First-principles data

Task: estimate the r²SCAN result for ThTcRuP2 (Pnma).
Answer: magnetic moment per atom 0.00 μ_B/atom